The 197Au Mössbauer spectrum of CaMg5Au2 in Immm, No. 71 was studied in r2SCAN, where its ΔE_Q(Au) equals -0.95 mm/s, its V_zz(Au) equals -8.70 ×10²¹ V/m² and its quadrupole asymmetry parameter for gold equals 0.42.

The 197Au Mössbauer spectrum of Ca2AuGa12 in P4/mmm, No. 123 was studied in r2SCAN, where its ΔE_Q(Au) equals -0.05 mm/s.